Q: What does r²SCANh give for La3BiO7 (Cmcm)?
A: The computed minimum direct energy gap is 2.98 eV, the computed band gap with SOC is 2.74 eV, the calculated density is 7.01 g cm⁻³ and the energy relative to competing phases is -59 meV atom⁻¹.

Task: estimate the r²SCAN result for NbTa2Hf2C5 (R3m, no. 160).
Answer: calculated density 12.42 g cm⁻³, energy relative to competing phases 24 meV atom⁻¹, E_coh 8.16 eV atom⁻¹ and DOS(EF) 0.24 per eV per atom

Q: What does r²SCAN+rVV10 give for AuHg3Ag8Ge4Te8S8 (P1, no. 1)?
A: The net magnetic moment μ is 0.00 μB per atom.

Task: estimate the r²SCAN+U result for Mn3Mg8O11 (R-3m, no. 166).
Answer: formation energy from the elements -2.74 eV atom⁻¹

Q: What does r²SCAN give for HfBa2O4 (I4/mmm, no. 139)?
A: The net magnetic moment μ is 0.00 μB per atom.

Q: What does r²SCAN give for ZrHfO (P21/c, no. 14)?
A: The surface energy γ of the lowest-energy face in its most stable termination is 1.60 J/m² and the WF of the most easily formed facet in its most stable termination is 3.48 eV.

Q: What does the study of a defect (r²SCAN, against HSE06's band edges, with one trapped carrier's self-interaction removed) give for Ga on Si's site in MgBeSi2P4 (I-4)?
A: The defect formation energy E_f (EF at midgap, most favorable chemical potentials) is 0.58 eV and the defect formation energy at mid-gap on the lowest-energy site under the most favorable growth conditions is 0.58 eV.

Q: What does r²SCAN give for Ag2Pt (01-12) (P-3m1, no. 164)?
A: The WF is 4.53 eV.